First-principles data

compound  symmetry  case  functional  remark  result
silicon vacancy close to the Si(001)/HfO$_{2}$ interface  -  8.5 Å into the Si from interface 1, the upper (001) face of Si against HfO2, at a site bonded to 4 Si  TASK  one site in one model; one charge is only metastable; the same calculation in HSE06 missed its lab check  thermodynamic charge-state transition energy (+2/+1) from the top of the silicon valence band -0.49 eV; thermodynamic charge-state transition energy (+1/0) from the top of the silicon valence band -0.11 eV
B-Ta2O5  C2/c  Ca on Ta's site  r²SCAN with HSE06 band edges  a further charge may be stable  max. stable charge state q 0.00 e; lowest stable charge state q -3 e
Ta in place of one W atom 3.1 Å below the W(100) surface  -  -  BEEF-vdW on rescaled rev-vdW-DF2 geometries  the same calculation in rev-vdW-DF2 missed its lab check on pure metals  ΔE$_{sub}$ (Ta from Ta(s), W to W(s)) -0.43 eV; segregation energy relative to the equivalent site 4.6 Å below the surface (negative if this site is favored) -0.16 eV
V_O + 2H defect complex in low-density amorphous InGaZnO$_{4}$ (4.75 g cm⁻³)  -  -  DFT-r2SCAN  a learned potential made the glass; not checked against measurements  σ(ΔE) over sites per H for vacancy filling from H$_{2}$(g), q$_{empty}$ = 0, q$_{filled}$ = 0, E$_{F}$ = E$_{CBM}$ 0.21 eV; σ(ΔE) over sites per H for vacancy filling from H$_{2}$(g), q$_{empty}$ = +2, q$_{filled}$ = 0, E$_{F}$ = E$_{CBM}$ 0.35 eV
bare WC(0001), ending in W  -  etch step HF(g) → F (on 1 W) + H (on 3 W) (HF breaking its H-F bond), 0.88 nm² cell  r²SCAN+rVV10  -  r(F-H) at the TS, bond broken 1.15 Å; ν$_{imag}$ of the transition state (lower bound) 901 cm^-1
antipolar orthorhombic (Pbca) ZrO2 with La on 12.5% of the cation sites and compensating vacancies on 3.12% of the O sites, with the dopants clustered on neighbouring sites  -  stress-free, Zr28La4O62 cell  HSE06 on r²SCAN+rVV10 geometries  not checked against measurements; the polar phase is strongly distorted  HOMO offset relative to the polar orthorhombic Pca2_1 phase, with levels aligned at the anions 0.10 eV; conduction-band offset relative to the polar Pca21 phase (anion-aligned) 0.14 eV
α-quartz silicon(IV) oxide  -  Pt in an interstitial position (Pt$_{i}$), net spin 1 μB at charge -1 and 0 μB at charge -2, in a metastable form at charge -1  DD-r²SCAN  one charge is never the lowest (negative U)  generalised configuration coordinate offset ΔQ between the -1 and -2 charge states 4.62 amu^½ Å; largest atomic displacement between the -1 and -2 charge states 0.39 Å
the reaction CH3C(CH)O* → CH3CCH* + O* on Al/Co-terminated CoAl(110)  -  -  RPBE//rev-vdW-DF2  not checked against measurements  reaction energy with each species adsorbed separately -0.85 eV
L12 ZrIr3  Pm-3m  -  DFT-r2SCAN  not checked against measurements  open Fermi surface sheets as a percentage of total Fermi surface area 38 %; closed hole pocket share of the Fermi surface area 48 %; closed electron pocket share of the Fermi surface area 14 %
gaseous O3  -  name: ozone  binary-encounter-Bethe (BEB) theory on Hartree-Fock orbitals with an ωB97M-V threshold  not checked against measurements; its ionization threshold is unsure; spin-contaminated  total electron-impact ionization cross section Q$_{ion}$(15 eV) 0.100 Å²; total electron-impact ionization cross section Q$_{ion}$(20 eV) 0.551 Å²; total electron-impact ionization cross section Q$_{ion}$(30 eV) 1.62 Å²; total electron-impact ionization cross section Q$_{ion}$(50 eV) 2.94 Å²; total electron-impact ionization cross section Q$_{ion}$(70 eV) 3.53 Å²; total electron-impact ionization cross section Q$_{ion}$(100 eV) 3.81 Å²
hydroxylated α-Al$_{2}$O$_{3}$(0001) slab bearing 15.3 bridging OH per square nanometer of surface  -  band of the O-H stretch of OH bonded to two Al (the higher in wavenumber of 2 such; 3 modes per cell) at the reacting site before the step O-H* + MoF6 → O-MoF5* + HF, 1.4 nm² cell  DFT-PBEsol  not checked against measurements; rough, from few k-points  infrared intensity per cell, sum of the two in-plane polarizations 14 km/mol
β-Si$_{3}$N$_{4}$(0001) with NH$_{2}$ and NH coverages of 6.0 and 6.0 nm⁻²  -  band of the C-H stretch of CH3 bonded to N (the lower in wavenumber of 2 such; 2 modes per cell) at the reacting site after the step N-H* + SiMe3(NMe2) → N-SiMe2(NMe2)* + CH4, 1.5 nm² cell  DFT-PBEsol  such values missed their lab check in r2SCAN+rVV10; the product may have lower forms  intensity-weighted mean harmonic frequency 2854 cm^-1
amorphous ZrF$_{4}$  -  reaction Zr* + 4 F* + HCl(g) → Zr vacancy + ZrF3Cl(g) + HF(g) at a top Zr atom (originally bonded to 6 F), 1.39 nm² cell  RPBE//r²SCAN+rVV10  r2SCAN+rVV10 missed its lab check on which materials etch; one site of one small amorphous model  overall reaction energy per atom removed 1.57 eV
one Cl atom replacing one O atom in amorphous In-Ga oxide (In:Ga atomic ratio 3:1)  -  charge +1, as a chloride ion, with Cl bonded to Ga at 2.33 Å, In at 2.66 Å, In at 2.67 Å  DFT-r2SCAN  a learned potential made the glass  highest defect-mode frequency in the harmonic, fixed-host approximation 272 cm^-1; Bader partial charge on that chlorine -0.68 e
bare Ru(0001)  -  S atom (bonded to 3 Ru of the surface) of adsorbed atomic S, coverage 0.99 per nm²  r²SCAN+rVV10  -  adsorbate–substrate bond distance d(S–Ru) 2.30 Å; height above the topmost non-hydrogen atom of the adsorbate-free surface 1.7 Å
beta-Ga2O3  C2/m  interstitial Al, with the pure elements as reservoirs  r²SCAN with HSE06 band edges  a lower state may be missing; an unsure finite-size correction; not checked against measurements  defect formation energy at mid-gap -3.06 eV; favored charge state for the Fermi level at the gap center 3 e
Rh(acac)2 adsorbate on the (111) face of Rh bearing an adlayer of 23.5 boron atoms per square nanometer  -  1.57 nm² cell, acac: acetylacetonate  r²SCAN+rVV10//rev-vdW-DF2  the same calculation in rev-vdW-DF2 missed its lab check on clean surfaces; the surface itself rearranges; the layer rearranges into a higher form than its reference, and a lower one may exist; the layer has a lower arrangement that the search missed; the search may have missed a lower arrangement of the layer; the slab's lower magnetic state isn't used; it binds differently on the clean surface  change in adsorption energy relative to the clean surface (positive = weaker binding) -0.88 eV
CH$_{3}$OH(a) → CH$_{2}$OH(a) + H(a) on the Mo(110) surface with a preadsorbed fluorine density of 7.1 atoms/nm²  -  1.12 nm² cell  rev-vdW-DF2  the barrier may be too high, as the path starts above the reactants' lowest state; the layer rearranges into a higher form than its reference, and a lower one may exist  r(C···H) of the scissile bond in the transition structure 1.50 Å; abs(ν$_{imag}$) at the TS, rigid slab 1019 cm^-1; net atomic Bader charges summed over the adsorbate in the transition state -0.28 e; ZPE correction to the forward barrier -0.18 eV
amorphous HfO$_{2}$ surface with an OH density of 6.7 nm⁻²  -  (cyclopentadienyl)tris(dimethylamido)hafnium adsorbed on a full inhibitor layer of butyltrihydroxysilane (bound by Si(nBu)(OH)3 + OH* → SiC4H11O3* + H2O; 4.2 per nm²), less one molecule per cell,, 1.19 nm² cell, gas at 10 Pa  transition-state theory on ωB97M-V//r²SCAN+rVV10  not checked against measurements; one patch of a glass that a learned potential made; the reference layer relaxed to a lower form; with estimated vibrations  log10 of the equilibrium fractional coverage of the molecular (non-dissociated) precursor state at 250 °C, ignoring its reactions -5.7
non-crystalline In–Ga–Zn oxide with [In]:[Ga]:[Zn] = 1:3:6  -  O atom (bonded to 1 Ga and 3 Zn at 1.88 to 2.19 Å), defect-free, quenched sample 3  HSE06 on r²SCAN geometries  such values missed their lab check; a learned potential made the glass  ¹⁷O quadrupole coupling C_Q (eQV_zz/h) 2.64 MHz
Ta at the Cu(111)/β-Si$_{3}$N$_{4}$(0001) coincidence interface  -  most stable interstitial site, one solute atom per 0.50 nm², matched at 9:1 surface cells, rotated by 0°, Si3N4 strained by -0.3% and -0.3%  DFT-r2SCAN  not checked against measurements; an idealized interface, with no sites tried inside the Si3N4  energy change on moving the solute from a substitutional site in bulk Cu to the segregation site 0.42 eV
amorphous Ga-Zn oxide (Ga:Zn = 1:2)  -  Ga atom (bonded to 4 O; 3.46 Å from the defect) at an O vacancy (charge 0; the missing O was bonded to 1 Ga and 2 Zn; nearest metals Zn at 1.4 Å, Ga at 1.5 Å, Zn at 2.2 Å, Ga at 3.2 Å and Ga at 3.5 Å)  LAK on r²SCAN geometries  such values missed their lab check; a learned potential made the glass  ⁷¹Ga QCC (C_Q) -9.9 MHz
model native oxide of Cu: Cu$_{2}$O(100), bridging OH coverage 5.6 per nm²  -  reaction O-H* + HfCl4 → O-HfCl3* + HCl at a full inhibitor layer of (dimethylamino)trimethylsilane (bound by SiMe3(NMe2) + H* → SiC3H9* + C2H7N; 2.8 per nm²), less one molecule per cell,, 1.43 nm² cell, gas at 10 Pa  transition-state theory on rev-vdW-DF2//r²SCAN+rVV10  not checked against measurements; with estimated vibrations  log10(net TOF / s⁻¹) at 150 °C, without competing reactions 0.4; log10(net TOF / s⁻¹) at 250 °C, without competing reactions 1.8; log10(net TOF / s⁻¹) at 350 °C, without competing reactions 1.4
platinum dialuminide  Fm-3m  off-center C on the Al site  PBEsol + defect scattering theory  not checked against measurements  residual resistivity increase per at.% of defects, dilute limit 8.24 μΩ cm per at.%